Simulation summary

DFT-r2SCAN gives Na at the Cd position in CdTe (charge state -1) an average net Bader charge of 3 tellurium atoms at a distance of 2.9 Å from the defect centre of -0.72 e, a QTAIM charge of a single Te atom 3.0 Å away from the defect centre of -0.72 e, an average net Bader charge of 5 cadmium atoms at a distance of 4.6 Å from the defect centre of 0.60 e and an average net Bader charge of 7 cadmium atoms at a distance of 4.7 Å from the defect centre of 0.60 e.